DFT results

1. Ta3NbC2 [P21/m]: WC (remark: doubtful: it includes the strain energy of another functional's geometry) formation energy -0.64 eV per atom
2. Fe2CuPt3Ni2 [Pmmm]: PBE (remark: not the ground state; doubtful: it includes the strain energy of another functional's geometry) formation energy -0.15 eV per atom
3. Mg2GeZnO4 [P4mm]: MACE-MPA-0 (machine-learned potential) formation energy -1.95 eV per atom
4. CdP2SnS6 [R-3], R-3 ordering, 100% unlike pairs: PET-OMat-S (machine-learned potential) (remark: doubtful: it includes the strain energy of another functional's geometry) formation energy -0.36 eV per atom
5. Nb4AlTe8 [F-43m]: PBE formation energy -0.46 eV per atom
6. Ge2HfSnO6 [P4/mmm]: PBE formation energy -1.59 eV per atom
7. HfZrO4 [R-3m]: PBEsol formation energy -3.51 eV per atom
8. ZrSnS4 [Cmmm]: r2SCAN (remark: doubtful: it includes the strain energy of another functional's geometry) formation energy -1.02 eV per atom